monoclinic HfO2 in P21/c, Si on Hf's site next to Ta on Hf's site, charge -1, atom: Ta with 7 O at 1.98 to 2.25 Å, part of the defect
functional: r2SCAN ΔSCF
remark: such values missed their lab check, which had only other elements; the frozen core may make Ta's shifts 10 to 20% too large
core-level Ta 4f binding-energy shift (relative to Ta on Hf's site at charge +1): -1.57 eV
initial-state part of the Ta 4f shift (relative to Ta on Hf's site at charge +1): -0.91 eV
final-state (screening) part of the Ta 4f shift (relative to Ta on Hf's site at charge +1): -0.66 eV

monoclinic zirconia in No. 14, Ta_Zr–Ge_Zr complex, charge +1, atom: Ta with 7 O at 1.94 to 2.28 Å, part of the defect
functional: HSE06 ΔSCF on r2SCAN geometries
remark: such values missed their lab check, which had only other elements; the frozen core may make Ta's shifts 10 to 20% too large
core-level Ta 4f binding-energy shift (relative to Ta on Zr's site at charge +1): -0.23 eV

amorphous HfO2 between TaN(001) electrodes with 4.8 more O per nm², Ta atom (bonded to 1 O at 2.08 Å, 5 N at 2.23 to 2.39 Å and 1 Ta at 2.75 Å; 2.9 Å from the defect's centre; in the electrode's outer plane) at H on O's site (1.9 Å into the amorphous HfO2 from the electrode's outer plane) in a stack
functional: r2SCAN ΔSCF
remark: atoms' shifts narrowly missed their lab check; one small model of the interface; the stack has a lower, rebuilt form; includes a wider rearrangement of the stack; atoms move off their sites
core-level Ta 4f binding-energy shift (relative to the same atom without the defect): -0.26 eV